{"formula": "orthorhombic ordered Ga0.2Al0.8N", "sg": "Imm2, no. 44", "xc": "LDA", "remark": "doubtful", "directional harmonic mean hole mass ⟨1/mh*⟩⁻¹ [m₀]": 0.893}
{"formula": "triclinic Br2 Cl2 H2 Li1 Rb1", "sg": "P1, no. 1", "xc": "r²SCAN", "directional harmonic mean hole mass ⟨1/mh*⟩⁻¹ [m₀]": 1.537, "relative energy taking the C2 atomic ordering with 67% unlike-species pairs as zero [meV per atom]": 3.382}